DFT results

formula & system & theory & remark & mean energy of the second-lowest majority-spin Nb d level in the conduction band (above the valence band edge) [eV] & bottom of the second-lowest majority-spin Nb d level in the conduction band (above the valence band edge) [eV] & top of the second-lowest majority-spin Nb d level in the conduction band (above the valence band edge) [eV] & filling of the second-lowest majority-spin Nb d level in the conduction band [%] & share on Nb of the second-lowest majority-spin Nb d level in the conduction band [%] \\
\hline
SnO2 (P42/mnm) with Nb on 3.12% of the Sn sites (8.6×10²⁰ cm⁻³) & periodic array of neutral dopants, at the undoped r2SCAN lattice, no spin-orbit coupling & DFT (r2SCAN) & not checked against measurements; its carriers are neither clearly free nor bound & 3.88 & 3.69 & 4.08 & 0.0 & 67 \\